{"formula": "intermetallic Sr4Cu5", "sg": "P2/m", "case": "spin-paired calculation", "xc": "r²SCAN", "density ρ [g/cm^3]": 4.40, "cohesive energy E_c [eV atom⁻¹]": 2.97, "DOS at the Fermi level [per eV per atom]": 0.504}
{"formula": "W2I3Cl3", "sg": "P-62m", "xc": "r2SCAN+U+rVV10", "largest site-resolved magnetic moment [Bohr magnetons]": 1.99, "saturation magnetisation μ_0M_s [T]": 0.25}
{"formula": "LiCrO3F", "sg": "P63mc", "case": "wavelength: 1064", "xc": "crystal optics for second-harmonic generation (r2SCAN+rVV10's bands, shifted to HSE06's gap)", "spatial walk-off in the optimum phase-matching direction for SHG of 1064 nm light [deg]": 5.3, "birefringence at 1064 nm": 0.126, "minimum phase-matchable second-harmonic wavelength λ_SH [nm]": 333}
{"formula": "NaZnF3 (sodium zinc fluoride)", "sg": "Im-3", "xc": "r²SCAN", "density ρ [g/cm^3]": 4.06, "energy relative to competing phases [meV/atom]": 20, "cohesive energy E_c [eV atom⁻¹]": 3.79}
{"formula": "Ti2Pb2C (titanium lead carbide)", "sg": "P63/mmc", "xc": "r²SCAN", "bulk modulus B [GPa]": 70}
{"formula": "KCu4Se4", "sg": "Cmmm", "xc": "PBEsol, fully quasi-harmonic", "direction-averaged CLTE (PBEsol, full QHA, T = 300 K) [ppm/K]": 30.6}
{"formula": "RhTeI", "sg": "R3m", "xc": "HSE", "calculated smallest direct band-gap energy E_g,dir [eV]": 1.74}
{"formula": "KAgSe2 (potassium silver selenide)", "sg": "Pmmm", "xc": "r²SCAN", "mean atomic volume [Å3/atom]": 29}
{"formula": "EuTaWB6 (europium tantalum tungsten boride)", "sg": "Imm2", "xc": "r²SCAN", "mean atomic volume [Å3/atom]": 11}
{"formula": "Nb9C8S2", "sg": "P-6m2", "xc": "GGA-PBE", "ΔH_f [eV atom⁻¹]": -0.6}
{"formula": "Er2NiSb2 (erbium nickel antimonide)", "sg": "P-4m2", "xc": "r²SCAN", "ΔH_f [eV atom⁻¹]": -1.1}
{"formula": "Yb2InTaO6 (ytterbium indium tantalum oxide)", "sg": "P21/c", "xc": "r²SCAN", "mean atomic volume [Å3/atom]": 13}